First-principles data

According to DFT-r2SCAN, an In atom (bonded to 6 O; 3.51 Å from the defect) at an O vacancy holding one H (charge -1; as H on metal; the missing O was bonded to 3 In; nearest metals In at 2.0 Å, In at 2.1 Å, In at 2.3 Å, In at 3.1 Å and In at 3.3 Å) in amorphous InGaZnO_x (In/Ga/Zn molar ratio 4/1/1) (remark: such values missed their lab check, which had only other elements; a learned potential made the glass; metals trap two of the electrons, and in HSE06 such forms are almost never as stable as charge +1; includes a lasting rearrangement of the glass) has an indium-115 quadrupolar coupling C_Q of -192 MHz and an electric field gradient asymmetry parameter of 0.72.

According to DFT-r2SCAN, an In atom (bonded to 5 O at 2.06 to 2.17 Å) in amorphous InGaZnO_x (In/Ga/Zn molar ratio 3/1/1) (quenched structure 5, no defects) (remark: such values missed their lab check, which had only other elements; a learned potential made the glass; the sign means little, as η is near 1) has an indium-115 quadrupolar coupling C_Q of -181 MHz and an electric field gradient asymmetry parameter of 0.97.